First-principles data

F14 Mn3 Rb5 in I4/mmm by r²SCAN+U (remark: the magnetic order is undecided) => largest atom-resolved magnetic moment 3.30 μB, magnetisation μ$_{0M}$ 0.12 T, magnetic energy difference ΔE = E$_{other}$ − E$_{FM}$ (lowest-energy other order) -17 meV per magnetic atom
BeCO3 in C2221 by r²SCAN0 => theoretical minimum direct energy gap 10.93 eV, density 3.14 g cm⁻³, energy above the convex hull of competing phases 274 meV atom⁻¹
Cu4 Zn1 Zr1 in F$\bar{4}$3m by r2SCAN => magnetic moment 0.00 Bohr magnetons per atom
RbAgF4 in C2/m by r2SCAN => density 3.92 g cm⁻³, energy above the convex hull of competing phases 29 meV atom⁻¹, cohesive energy 3.08 eV atom⁻¹